| Crystal | Space group | Method | Remark | Result |
|---|---|---|---|---|
| Cd$_{2}$BiTaO$_{6}$ | R$\bar{3}$ | GGA-PBE | - | G$_{VRH}$ 61.09 GPa; Young's modulus E in the Hill approximation 160.1 GPa; c$_{11}$ 249.6 GPa; c$_{12}$ 120.9 GPa; c$_{13}$ 91.98 GPa |
| HgCdSeTe | R3m | PBE+D3(BJ) | doubtful | G$_{VRH}$ 11.28 GPa; Young's modulus E in the Hill approximation 31.14 GPa; c$_{11}$ 62.70 GPa; c$_{12}$ 37.17 GPa; c$_{13}$ 30.88 GPa; c$_{33}$ 66.79 GPa |